First-principles data

Q: What does rev-vdW-DF2 give for an ordered monolayer of the thiol C12H26S (R-SH → RS* + H*, R = dodecyl, H* on a surface anion) on pristine (100) face of MgO (3.25 molecules/nm², 2 per cell) (remark: this kind of calculation missed its lab check; such changes were mostly too negative; protons moved, so the layer isn't quite the equation's product)?
A: The WF shift vs. uncoated substrate (flat-band vacuum-level step) is 0.48 eV.

Task: estimate the r2SCAN+rVV10 on rev-vdW-DF2 geometries result for an ordered monolayer of the thiol C12H26S (R-SH → RS* + ½ H2, R = dodecyl) on bare W$_2$N(001) crystallizing in the tetragonal β-Mo$_2$N type (3.64 molecules/nm², 2 per cell) (remark: this kind of calculation missed its lab check; such changes were mostly too negative).
Answer: work function shift ΔΦ on coating -0.80 eV